* vacant O site in low-density amorphous InGaZnO4 (mass density 5.53 g/cm³), realization no. 4 of the 168-atom cell, electron chemical potential at the CBM, atomic reference ½O2: r2SCAN (remark: a learned potential made the glass; not checked against measurements) formation energy at the most stable site (charge 0) 2.45 eV
* interstitial H in amorphous In-Ga-Zn oxide (In:Ga:Zn = 5:1:3), 168-atom sample no. 3, Fermi level at the conduction band minimum, against ½H2: DD-PBE0 (remark: a learned potential made the glass; not checked against measurements) formation energy at the most stable site (charge +1) -1.10 eV, formation energy at the most stable site (charge -1, counting only the hydride at -1) 0.89 eV
* oxygen vacancy (V_O) in amorphous indium gallium zinc oxide with In:Ga:Zn = 2:1:1, realization no. 5 of the 171-atom cell, electron chemical potential at the CBM, atomic reference ½O2: HSE06 (remark: a learned potential made the glass; not checked against measurements) formation energy at the most stable site (charge 0) 1.78 eV
* missing oxygen atom in amorphous In-Ga oxide with an In-to-Ga atomic ratio of 1:1, realization no. 3 of the 180-atom cell, electron chemical potential at the CBM, atomic reference ½O2: DD-PBE0 (remark: a learned potential made the glass; not checked against measurements; corrected for the glass's own relaxation) formation energy at the most stable site (charge +2) 2.57 eV
* missing oxygen atom in amorphous Ga-Zn oxide with an Ga-to-Zn atomic ratio of 5:1, realization no. 8 of the 174-atom cell, electron chemical potential at the CBM, atomic reference ½O2: HSE06 (remark: a learned potential made the glass; not checked against measurements) formation energy at the most stable site (charge +2) 3.35 eV, formation energy at the most stable site (charge 0) 2.97 eV
* an O vacancy in amorphous In-Ga-Zn oxide (In:Ga:Zn = 2:1:2), 161-atom sample no. 4, Fermi level at the conduction band minimum, against ½O2: HSE06 (relaxed in HSE06) (remark: a learned potential made the glass; not checked against measurements; corrected for the glass's own relaxation) formation energy at the most stable site (charge +2) 1.78 eV
* oxygen vacancy (V_O) in amorphous indium gallium zinc oxide with In:Ga:Zn = 4:1:1, realization no. 2 of the 174-atom cell, electron chemical potential at the CBM, atomic reference ½O2: r2SCAN (remark: a learned potential made the glass; not checked against measurements; corrected for the glass's own relaxation) formation energy at the most stable site (charge +2) 1.50 eV
* interstitial H in amorphous In-Ga-Zn oxide (In:Ga:Zn = 3:1:1), 168-atom sample no. 1, Fermi level at the conduction band minimum, against ½H2: DD-PBE0 (remark: a learned potential made the glass; not checked against measurements) formation energy at the most stable site (charge +1) -0.95 eV, formation energy at the most stable site (charge -1, counting only the hydride at -1) 0.62 eV
* H_i in a-In-Zn-O (In:Zn = 1:2), averaged over samples, EF at the CBM, relative to ½H2: HISS (remark: a learned potential made the glass; not checked against measurements) formation energy at the most stable site (charge +1) -1.01 eV, formation energy at the most stable site (charge -1, counting only the hydride at -1) 0.46 eV
* interstitial H in amorphous In-Ga-Zn oxide (In:Ga:Zn = 1:1:4), 156-atom sample no. 2, Fermi level at the conduction band minimum, against ½H2: DD-PBE0 (remark: a learned potential made the glass; not checked against measurements; includes a lasting rearrangement of the glass) formation energy at the most stable site (charge -1, as a hydroxyl beside two trapped electrons) -0.05 eV
* H_i in a-In-Zn-O (In:Zn = 5:1), realization no. 6 of the 174-atom cell, electron chemical potential at the CBM, atomic reference ½H2: HSE06 (relaxed in HSE06) (remark: a learned potential made the glass; not checked against measurements) formation energy at the most stable site (charge +1) -1.62 eV, formation energy at the most stable site (charge -1, counting only the hydride at -1) 0.93 eV
* an O vacancy in amorphous In-Ga-Zn oxide (In:Ga:Zn = 3:1:2), 168-atom sample no. 1, Fermi level at the conduction band minimum, against ½O2: r2SCAN (remark: a learned potential made the glass; not checked against measurements; corrected for the glass's own relaxation) formation energy at the most stable site (charge +2) 0.95 eV